Compound; Space group; System; Functional; Remark; Calculated E_gap [eV]; measured
Li3Hg2In3Se6S2; P1; -; HISS; -; 2.27; -
YSc₂N₃; P4/nmm; -; hybrid DFT (HSE06); -; 0.98; -
Cs₂Y₂S₃Te; P3m1; (11-20) slab, 8.3 Å film; HISS+SOC; -; 3.02; -
PtPd2Te6; -; (11-20) film, about 10 Å thick ({10-10} on the underlying hexagonal axes), with S for the outermost Te; vdW-DF3-opt2; -; 0.00; -
SiC; R3m; sheet, 1 layer; hybrid DFT (HSE06); -; 3.34; bulk SiC (α, P63mc): band gap = 3.02 eV (indirect)
Pd₃Te₂; Cmcm; (110) slab, 7.4 Å film; hybrid DFT (HSE06); -; 0.00; -
PdFe6; C2/m; -; PBEsol+DMFT; -; 0.00; -
HfMoSn₂Se₈; C2/m; 2D form, 1 layer; hybrid DFT (HSE06); not the ground state; 0.00; -
Mg₂NbPd₃; P4/mmm; (110) slab, 8.2 Å film; hybrid DFT (HSE06); -; 0.00; -
Pt₈Pd; I4/mmm; (110) slab, 17.6 Å film; BEEF-vdW; -; 0.00; -
BaMg3; Fm-3m; -; DFT (LDA); -; 0.00; -
Hf₂SiGe; P4/mmm; -; sX-LDA; -; 0.00; -
MnPt2O6; P-31m; -; B3PW91; -; 2.71; -
PdAg₄Zn₅; P4/mmm; -; hybrid DFT (HSE06); -; 0.00; -
BaCuBiAs; P4/nmm; (100) surface, 10.9 Å film; hybrid DFT (HSE06); -; 0.00; -
RuCu₈; C2/m; -; hybrid DFT (HSE06); -; 0.00; -